DFT results

According to DFT-PBEsol, substitutional Co on the Al site at the Σ7(321)[-111] symmetric tilt grain boundary in CsCl-type NiAl (solute coverage 1.09 atoms/nm²) (remark: not checked against measurements) has a segregation energy from the same sort of site in bulk NiAl (negative if bound) at the most stable site of -0.31 eV.